1. WTi2C3 in Cm: BEEF-vdW (remark: doubtful: it includes the strain energy of another functional's geometry) formation energy -0.16 eV per atom
2. Ba3SeTe2 in P-3m1: PBEsol on HSE06 bands + spin-orbit coupling electron mobility at 300 K (mean over directions) 46.09 cm²/(V s), electron mobility at 300 K (in the basal plane) 46.21 cm²/(V s), electron mobility at 300 K (along c) 45.85 cm²/(V s)
3. CsRbAu2Br2F4 in Cm: DFT-r2SCAN (remark: doubtful: it relaxed to a cell whose proportions differ from the given one's by over 8%) theoretical band gap 1.25 eV
4. Ti2CN4 in P-3m1: BEEF-vdW electron effective mass 1.17 electron masses
5. BaCa2P2 in P-3m1, +3% uniaxial strain along [11-20]: rev-vdW-DF2 energy relative to the unstrained cell 4.611 meV/atom, uniaxial stress, positive in tension 1.600 GPa
6. Ni2Ga2Si in P-3m1: DFT-r2SCAN density of states within about 0.2 eV of the Fermi level 0.234 states/eV per atom
7. LaAgZnGa2 in I-4m2: OFR2 formation energy -0.52 eV per atom
8. NbMn4Cd in F-43m: DFT-r2SCAN lowest optical phonon at the zone centre (negative if imaginary) -69.26 cm⁻¹